Calculated properties

When the v_{Ga}-S_{O} complex in β-gallium sesquioxide (No. 12) (on the Ga site with 4 O neighbours at a mean 1.84 Å and the O site with 3 Ga neighbours at a mean 1.87 Å, net spin 0 μB at charge +3 and 1 μB at charge +2) is calculated with HISS (remark: it has rearranged away from the named sites; the same atoms are lower as another defect; one charge is never the lowest (negative U); the host also self-traps holes; such values missed their lab check), the emission FWHM at 0 K for hole capture in charge state +2 is 0.54 eV.
When S on C's site next to interstitial C in 4H-SiC (P63mc) (on the quasi-cubic site of C, net spin 1 μB at charge +3 and 0 μB at charge +2, in a metastable form at charge +2) is calculated with DD-r²SCAN (remark: the pair isn't bound at some charges; such values missed their lab check), the luminescence band width at 0 K for capture of an electron by the defect with charge +3 is 0.28 eV.
When As_{O} in m-zirconium(IV) oxide (on the O site with 3 Zr neighbours at a mean 2.09 Å, net spin 0 μB at charge +5 and 1 μB at charge +4, in a metastable form at charge +4) is calculated with r²SCAN (remark: it has rearranged away from the named sites; one charge is never the lowest (negative U); such values missed their lab check), the luminescence band width at 0 K for capture of an electron by the defect with charge +5 is 0.39 eV.
When Tc_{Si} in β-trisilicon tetranitride (No. 176) (net spin 1 μB at charge -2 and 0 μB at charge -3, in a metastable form at charge -2) is calculated with DD-r²SCAN (remark: one charge is never the lowest (negative U); such values missed their lab check), the luminescence band width at 0 K for capture of an electron by the defect with charge -2 is 0.52 eV and the emission FWHM at 0 K for hole capture in charge state -3 is 0.53 eV.
When the v_{O}-N_{O} complex in alpha-aluminum(III) oxide (No. 167) (net spin 0 μB at charge +1 and 1 μB at charge 0) is calculated with HSE (remark: such values missed their lab check), the luminescence band width at 0 K for capture of an electron by the defect with charge +1 is 0.74 eV and the emission FWHM at 0 K for hole capture in charge state 0 is 0.73 eV.
When the Cr_{i}-Ga_{Si} complex in diamond cubic elemental silicon (No. 227) (net spin 4 μB at charge +1 and 5 μB at charge 0) is calculated with HISS (remark: such values missed their lab check), the luminescence band width at 0 K for capture of an electron by the defect with charge +1 is 0.10 eV.
When the H_{i}-C_{O} complex in hafnium zirconate (HfZrO4) (No. 7) (on the O site with 2 Hf + 1 Zr neighbours at a mean 2.11 Å, net spin 1 μB at charge 0 and 0 μB at charge -1, in a metastable form at charge -1) is calculated with HSE (remark: one charge is never the lowest (negative U); the host also self-traps holes; such values missed their lab check), the emission FWHM at 0 K for hole capture in charge state -1 is 0.49 eV.
When W on Hf's site next to interstitial H in monoclinic HfO2 (P21/c) (net spin 1 μB at charge +2 and 2 μB at charge +1, in a metastable form at charge +1) is calculated with r²SCAN (remark: the spin is unsure; the pair isn't bound at some charges; the host also self-traps holes; such values missed their lab check), the emission FWHM at 0 K for hole capture in charge state +1 is 0.52 eV.
We ran HSE on interstitial Mo in zinc-blende GaAs (F-43m) (net spin 1 μB at charge +1 and 0 μB at charge 0) (remark: such values missed their lab check) and found that its luminescence band width at 0 K for capture of an electron by the defect with charge +1 is 0.11 eV and its emission FWHM at 0 K for hole capture in charge state 0 is 0.12 eV.